r2SCAN+U gives orthorhombic perovskite sodium uranate(V) a bulk modulus of 92 GPa.